First-principles data

At the HSE06 level, the chromium interstitial in dysprosia (Ia-3) (chemical potentials referenced to the elemental phases) (remark: a lower state may be missing; a hybrid suits this metal reservoir poorly; the guest's 4f shell is frozen; not checked against measurements) shows a formation energy at the VBM for charge state 0 of 4.98 eV.
At the transition-state theory on r2SCAN+rVV10 level, the etch step (*Ge)2(*SiH)Ge• + CF4(g) → (*Ge)2(*SiH)GeF + CF3(g) (the dangling bond taking F from CF4) on dimerized Si0.5Ge0.5(100)-(2×1) with all dimer atoms singly capped by hydrogen (lateral cell size: 1.22 nm²) (remark: this method missed its lab check on barriers; one random arrangement of the alloy; semilocal DFT tends to lower or remove radicals' barriers) shows a log10 of the rate of passage through the TS in s⁻¹ per free site from the gas-phase reactant at 1 Torr and 25 °C of -19.3, a log10 of the rate of passage through the TS in s⁻¹ per free site from the gas-phase reactant at 1 Torr and 250 °C of -9.4, a log10 of the rate of passage through the TS in s⁻¹ per free site from the gas-phase reactant at 1 Torr and 600 °C of -4.0, a log10 k (k in s⁻¹, reaction from the adsorbed state, 25 °C) of -12.0 and a log10 k (k in s⁻¹, reaction from the adsorbed state, 250 °C) of -1.2.
At the r²SCAN level, a complex of a substitutional magnesium impurity at the aluminum site and a substitutional nitrogen impurity at the oxygen site in θ-aluminum oxide (ground-state configuration in each charge state) (remark: not checked against measurements) shows a minimum principal component of the elastic dipole tensor for q = 0 (positive = expansive) of -4.8 eV, a median of the three elastic dipole tensor eigenvalues for the defect with charge 0 (positive when the crystal tends to expand) of 13.9 eV and an elastic dipole tensor, max. principal value (q = 0, > 0 for expansion) of 17.5 eV.
According to PBEsol ΔSCF on r2SCAN+rVV10 geometries, an N atom (in C10H24N3W; bonded to 2 C and W, and to Al of the surface) of reacted W(NtBu)2(NMe2)2 (split into C10H24N3W (on Al and N) and C2H6N (on Al)) on bare AlN(10-10) (coverage 0.59 per nm²) (remark: its lab check passed, but had no case like this; other products may be lower) has a binding energy Eb of the nitrogen 1s level with respect to the vacuum level of the surface without adsorbates (calibrated to one measured line) of 404.11 eV and a ΔEB(N 1s) relative to the substrate line of 2.76 eV.
According to r2SCAN with HSE06 band edges, a substitutional silicon impurity at the aluminum site in ordered In0.5Al0.5P (P-4m2) (best-case growth conditions for incorporation, μ_Si = -0.25 eV and μ_Al = -1.38 eV with the elemental standard states as zero) (remark: not checked against measurements) has a formation energy at the VBM for charge state +1 of -0.87 eV and a formation energy ΔEf with the Fermi level at the center of the bandgap of 0.27 eV.
According to LDA on r2SCAN+rVV10 geometries, a ferroelectric o-phase (Pca21) Hf0.5Zr0.5O2 (001) layer between two grounded Ti-terminated TiN (111) contacts (8 cation planes thick, ordered alloy, at +2% biaxial strain, rock-salt TiN strained to fit the film, abrupt single-domain model, polarization counted from cubic fluorite) (remark: not checked against measurements; a band edge is near the Fermi level in r2SCAN+rVV10, so carriers may spill into the film) has an out-of-plane internal field E_int in the film (positive if parallel to the polarization) of -1.8 MV/cm.
At the PBEsol on HSE06 geometries level, an O vacancy (charge 0; 0.1 Å into the amorphous SiO2 from the Si0.5Ge0.5/SiO2 interface at the channel's upper face; nearest its centre are Si at 1.3 Å, Si at 1.3 Å and O at 2.2 Å) in a stack of HfO2/SiO2 on Si0.5Ge0.5(001) strained to Si (remark: atoms' shifts narrowly missed their lab check; one small model of the interface; the alloy is an ordered stand-in) shows an initial-state Si 2p BE with the defect minus that without it, for one atom 4.2 Å from the defect center of 0.00 eV.
At the G0W0@ωB97X-D3(BJ)//ωB97X-D3(BJ) level, gaseous SeF2 (name: selenium difluoride) (remark: not checked against measurements) shows a binding energy of occupied level 8 counted down from the HOMO, degenerate levels counted once of 23.7 eV, a binding energy of occupied level 9 counted down from the HOMO, degenerate levels counted once of 37.1 eV and a binding energy of occupied level 10 counted down from the HOMO, degenerate levels counted once of 38.0 eV.
According to r2SCAN+rVV10//rev-vdW-DF2, the SiClF2/HfSi(210) adsorption system (Si-terminated surface, crystal axes chosen so that b < c < a) (remark: the same calculation in rev-vdW-DF2 missed its lab check) has a formation energy (gas-phase reference states: HF, SiH4, HCl, H2) of -4.89 eV.
According to r²SCAN, an In atom (bonded to 5 O; 3.38 Å from the defect) at an O vacancy with one H 2.5 Å away (charge -1; as H on metal; the missing O was bonded to 1 In and 3 Zn; the metals nearest to the vacant site are In at 1.6 Å, Zn at 1.8 Å, Zn at 1.8 Å, Zn at 2.1 Å and In at 3.4 Å) in amorphous In-Zn-O with In:Zn = 1:2 (remark: such values missed their lab check, which had only other elements; a learned potential made the glass; it may ionize in a larger cell; metals trap two of the electrons, and in HSE06 such forms are almost never as stable as charge +1) has a ¹¹⁵In quadrupolar coupling constant C_Q of -265 MHz and a quadrupole asymmetry parameter η of 0.68.
At the r2SCAN+rVV10 on r2SCAN geometries level, cleavage on the (011) plane of TiSi (Pnma) (FeB-type structure, axes b < c < a, cut between atomic planes 0.62 Å apart, with Si outermost on both sides) (remark: not checked against measurements; r2SCAN probably overstates the clean faces' magnetism) shows an ideal work of separation to form two surfaces relaxed with (1×1) periodicity of 4.81 J m⁻², a sum of the unrelaxed surface energies of the two cleavage faces (γ1 + γ2) of 4.97 J m⁻² and a σ_max of the rigid traction–separation curve (estimated at the r²SCAN peak position) of 34.1 GPa.
At the r2SCAN+rVV10//rev-vdW-DF2 level, Si3H8* → SiH3SiHSiH3* + H* on I-precovered, Si-terminated NbSi2(10-12) (5.2 I/nm²) (periodic surface cell of 1.53 square nanometres) (remark: the same calculation in rev-vdW-DF2 missed its lab check on clean surfaces' barriers; the layer rearranges into a higher form than its reference, and a lower one may exist; it binds differently on the clean surface) shows a transition-state energy relative to that on the clean surface, both referenced to the gas phase of 1.31 eV.
According to ωB97M-V/SMD//B3LYP-D4, the aqueous oxidation of the Si-As bond of SiH2(OH)-AsH2 (a cluster model of arsenic-doped silicon) by peracetic acid with HF (3 further explicit waters, etchant at 1 mol/L, its parts already together, multistep oxidation) (remark: this method missed its lab check) has an overall free-energy barrier ΔG‡ (25 °C, largest climb from the reactants or any earlier minimum) of 87.8 kJ/mol and a log10 of the Eyring rate constant per bond (s⁻¹) at 25 °C and 1 M preassociated etchant of -2.6.
At the HSE06 level, a complex of a substitutional chlorine impurity at the oxygen site and a substitutional tantalum impurity at the zirconium site in monoclinic zirconium dioxide (charge +1, spin 1/2, on the O site with 3 Zr at a mean 2.09 Å, about C1 symmetry, nucleus: O with 1 Ta at 2.09 Å and 3 Zr at 2.17 to 2.26 Å, 2.09 Å from the atom with the most spin) shows a ¹⁷O A_iso of -1.81 MHz, an anisotropic part b of the ¹⁷O hyperfine interaction (A∥ = a_iso + 2b) of -3.61 MHz, an oxygen-17 quadrupole coupling constant (QCC) of 1.05 MHz, a η of 0.60, a net unpaired spin inside the atomic Voronoi polyhedron of 0.031 electrons and a site-projected net spin of p character (PAW sphere) of 0.007 electrons.
At the HSE06 level, a substitutional cadmium impurity at the germanium site in rutile germania (P4_2/mnm) (chemical potentials referenced to the elemental phases) (remark: not checked against measurements) shows a formation energy ΔEf with the Fermi level at the center of the bandgap of 5.82 eV, a favoured charge state with the Fermi energy at the middle of the band gap of -2 e, a formation energy at the VBM for charge state 0 of 7.44 eV, a formation energy at the VBM for charge state -1 of 8.15 eV and a formation energy at the VBM for charge state -2 of 9.60 eV.
At the ωB97M-V//ωB97X-D3(BJ) level, the gas-phase dissociative electron attachment e⁻ + WOCl4(py) → WCl4(py)⁻ + O (py: pyridine) (remark: not checked against measurements) shows an Eth (thermochemical, 0 K) of 3.47 eV.